Calculated properties

Compound & Space group & Theory & Remark & Result \\
\hline
monoclinic Bi$_{2}$GeO$_{5}$ & Cm, no. 8 & r2SCAN & - & mean net atomic charge of Bi from Bader analysis 1.92 e; mean net atomic charge of Ge from Bader analysis 2.44 e; mean net atomic charge of O from Bader analysis -1.26 e \\
SrPd3Cu2 & P6/mmm & r2SCAN & metallic, and in good metals electrons carry most of the heat & B/G 2.26; longitudinal sound velocity 4.61 km/s; transverse elastic wave velocity v$_{t}$ 2.43 km/s; Debye velocity 2.72 km/s; θ$_{Debye}$ 312 K; minimum lattice thermal conductivity 0.78 W m⁻¹ K⁻¹ \\
tetragonal BaEuAg$_{2}$S$_{2}$F$_{2}$ & P4mm, no. 99 & r2SCAN & - & reflectivity at 450 nm 19 %; reflectivity at 550 nm 19 %; reflectivity at 633 nm 17 %; reflectivity at 650 nm 17 % \\
orthorhombic TiGa$_{2}$ & Cmmm, no. 65 & r2SCAN & - & Im ε$_{inter}$ at ħω = 0.5 eV 49; Im ε$_{inter}$ at ħω = 0.75 eV 36; Im ε$_{inter}$ at ħω = 1 eV 30; Im ε$_{inter}$ at ħω = 1.25 eV 32; Im ε$_{inter}$ at ħω = 1.5 eV 24; Im ε$_{inter}$ at ħω = 2 eV 23 \\
hexagonal Hf$_{2}$TaB$_{6}$ & P6/mmm, no. 191 & r2SCAN & - & formation enthalpy -0.95 eV atom⁻¹ \\
trigonal AcZnSnH & P3m1, no. 156 & HSE06 & - & computed minimum direct band gap 1.17 eV; computed SOC-corrected band gap 0.50 eV; computed direct band gap with SOC 0.97 eV \\
monoclinic Ni$_{2}$Rh$_{3}$O$_{8}$ & C2/m, no. 12 & r2SCAN+U & - & logarithmic volume derivative of the magnetic moment 0.54; K 134 GPa \\
monoclinic CrTi$_{4}$Te$_{8}$ & C2/m, no. 12 & r2SCAN+rVV10 & - & total magnetic moment per atom 0.46 μB/atom \\